Compound  Theory  Result
CH(SiCl)CHCHCHCH ring adsorbed on Ni/Si-terminated NiSi(111)  rev-vdW-DF2  d(Si_ads–Ni_surf), shortest 2.25 Å; shortest adsorbate-surface Si-Si bond length 2.39 Å; d(C_ads–Si_surf), shortest 1.92 Å; d(C_ads–Ni_surf), shortest 2.09 Å; r(Cl–Si) within the adsorbate 2.09 Å; r(Si–C) within the adsorbate 1.93 Å
SiHCH3 on Ni(111)  rev-vdW-DF2  d(Si_ads–Ni_surf), shortest 2.20 Å; d(H_ads–Ni_surf), shortest 1.54 Å; r(C–H) within the adsorbate 1.10 Å; r(C–Si) within the adsorbate 1.87 Å; r(Si–H) within the adsorbate 1.81 Å